DFT results

DFT (PBEsol) gives the C_N^{0} defect in hexagonal NbTaCN [No. 186] (referenced to the elemental phases, 32 atoms per supercell, biaxial ε_∥ = -0.8% in (0001)) a formation energy of 1.37 eV.
DFT (r2SCAN) gives a 2D slab of trigonal Pt3Se4Te2 [No. 156] (1 ML) a density of states within about 0.2 eV of the Fermi energy of 0.227 states/eV per atom.
BLYP predicts that the (100) surface of monoclinic intermetallic Pt3Au2Cu [No. 12] (slab thickness = 8.6 Å) has a calculated energy band gap of 0.00 eV.
LAK predicts that the Sb_Pb defect in orthorhombic lead sulfide PbS2 [No. 72] (+1% biaxial strain in the (100) plane, 1/8 doping) has a calculated largest spacing between adjacent energy levels near the Fermi level of 0.461 eV and a calculated occupied-unoccupied gap of 0.000 eV.
RPBE gives the (010) surface of orthorhombic hafnium titanium silicide HfTiSi2 [No. 26] (slab thickness = 5.1 Å) a density of states within about 0.2 eV of the Fermi energy of 1.115 states/eV per atom.
DFT (PBE) predicts that the (100) surface of tetragonal CdSrGeTe4 [No. 111] (slab thickness = 4.2 Å) has an electron affinity of 4.00 eV.
DFT (PBE) gives TaNbV2O10 [Pm] a volume per atom of 16.0 Å³ per atom.
DFT (r2SCAN) predicts that the (110) surface of orthorhombic GeSiO4 [No. 20] (slab thickness = 15.0 Å) has a specific surface energy of 1.12 J m⁻².
DFT (PBEsol) predicts that the (101) surface of tetragonal intermetallic Hf2Ga [No. 140] (slab thickness = 10.4 Å) (remark: doubtful: it includes the strain energy of another functional's geometry) has a specific surface energy of 2.01 J m⁻².
PET-MAD-S 1.6+D3(BJ) (machine-learned potential) gives trigonal Ga2InAs2Sb [No. 156] an elastic constant C44 of 27.45 GPa, a Hill-averaged Poisson ratio of 0.273, a Vickers hardness predicted by an empirical model of 4.475 GPa, an isotropic aggregate V_P of 4.134 km/s, a transverse sound velocity v_t of the polycrystalline aggregate of 2.310 km/s and a Θ_D (elastic) of 257.8 K.
DFT (PBEsol) predicts that the (0001) surface of dhcp Al (slab thickness = 11.7 Å) has an E_vac − E_F of 4.16 eV. In the lab, Al (phase not stated) shows a work function of 4.2 eV (average over surfaces).
DFT (r2SCAN) gives the (100) surface of orthorhombic PtIrGeSi [No. 31] (slab thickness = 10.8 Å) a density of states within about 0.2 eV of the Fermi energy of 0.344 states/eV per atom.
DFT (r2SCAN) predicts that cubic Pb4Te3S [No. 221] has a B_0 of 47 GPa.
DFT (PBEsol) gives the Bi_Ge defect in trigonal GeSi4C [No. 156] ((0001) biaxial strain ε_∥ = -2% (ordered-cell indexing), 1 of 4 sublattice sites) a density of states within about 0.4 eV of the Fermi energy of 0.226 states/eV per atom.
DFT-LDA gives the (10-10) surface of hexagonal magnesium zinc selenide MgZnSe2 [No. 186] (slab thickness = 3.6 Å) an electron affinity of 3.32 eV.
DFT (PBE) gives the (010) surface of orthorhombic zirconium tantalum carbide ZrTa2C3 [No. 71] (slab thickness = 9.1 Å) a density of states within about 0.2 eV of the Fermi energy of 0.203 states/eV per atom.